According to r2SCAN, hexagonal Nb$_{2}$CSi in P6$_{3}$/mmc has a lattice constant a of 3.228 Å, a lattice constant c of 12.34 Å, a density of 6.739 g/cm³, a mean distance to the nearest neighbour of 2.324 Å and a shortest distance between two atoms of 2.215 Å.